Mg2TeSe (No. 160) was studied in r2SCAN+rVV10, where its mean vibrational wavenumber of the Mg sublattice equals 237 cm⁻¹, its mean vibrational wavenumber of the Te sublattice equals 98 cm⁻¹ and its mean vibrational wavenumber of the Se sublattice equals 128 cm⁻¹.

Electron carriers in TlHg5Cl11 (No. 12) was studied in r2SCAN+SOC, where its thermopower S with 1e+18 carriers/cm³ at 900 K equals -594 uV/K, its thermopower S with 1e+19 carriers/cm³ at 900 K equals -397 uV/K, its thermopower S with 1e+20 carriers/cm³ at 900 K equals -206 uV/K and its thermopower S with 1e+21 carriers/cm³ at 900 K equals -56 uV/K.

Zr2Pt2GaBi (No. 122) was studied in r²SCAN, where its ν of the strongest IR band equals 155 cm⁻¹, its integrated intensity of the strongest infrared absorption band equals 223 km/mol, its total integrated IR intensity equals 938 km/mol and its max. polar LO freq. equals 232 cm⁻¹.

BaAg2GeS4 (No. 121) was studied in HSE06+SOC, where its intrinsic carrier concentration n_i at T = 900 K equals 7.1e+14 cm^-3.

BaAu2GeSe4 (No. 23) was studied in r2SCAN+rVV10, where its Ge–Se nearest-neighbor distance equals 2.38 Å, its Au–Se nearest-neighbor distance equals 2.45 Å and its Ba–Se nearest-neighbor distance equals 3.38 Å.

CoPt3O8 (R-3m) (at 300 K) was studied in r2SCAN+rVV10, where its force from third-order IFCs as % of that from second-order IFCs at classical thermal displacements equals 11, its four-phonon percentage of the total scattering rate of heat-carrying phonons equals 4 and its Wigner coherence term as a percentage of total κ_L equals 0.00.

Bi3Ga5O12 (No. 230) (calculated at 300 K) was studied in r²SCAN, where its lattice component of thermal conductivity (κ_l) equals 1.5 W/(m K), its lattice thermal conductivity without isotope scattering equals 1.5 W/(m K), its lattice thermal conductivity at a grain size of 100 nm equals 1.3 W/(m K), its lattice thermal diffusivity (D_lat) equals 0.56 mm²/s, its ρc_v equals 2.68 MJ/(m³ K) and its mode-heat-capacity-weighted average anharmonic linewidth as a percentage of frequency equals 5.7.

Cu2S (P43212) was studied in r²SCAN, where its largest electro-optic tensor element r_ij equals 0.34 pm/V, its largest product of the cubed refractive index and the Pockels coefficient equals 13.6 pm/V and its largest n³r divided by the dielectric constant along the field equals 1.02 pm/V.